{"formula": "amorphous InGaZnO4", "case": "O atom (bonded to 3 In and 1 Ga; 3.61 Å from the defect) at interstitial H (charge -1; as H on metal; nearest metals Zn at 1.6 Å, Zn at 1.8 Å, In at 2.7 Å, In at 2.7 Å and Zn at 3.2 Å)", "xc": "LAK on r2SCAN geometries", "remark": "such values missed their lab check; a learned potential made the glass; usually not the lowest form at this charge; includes a lasting rearrangement of the glass", "¹⁷O NMR quadrupolar coupling parameter C_Q [MHz]": -1.26}